GaLaBa2S5 (P-1, No. 2) by r2SCAN+rVV10 shifted to the HSE06 gap → photon energy at which the direct absorption coefficient reaches 1 μm⁻¹ 3.71 eV, calculated onset energy in excess of the band gap E_g 0.57 eV, photon energy at which the direct absorption coefficient reaches 10 μm⁻¹ 4.20 eV, α at 589 nm (direct transitions only) 0.00 per μm, ideal solar conversion efficiency of a 0.5 micron thick PV cell without phonon-assisted absorption 0.6 %